compound  theory  remark  Eth (thermochemical, 0 K) [eV]
dissociative attachment process e + ClO₃F → F⁻ + ClO₃ in the gas phase  B2GP-PLYP-D3(BJ)//ωB97X-D3(BJ)  not checked against measurements  -0.77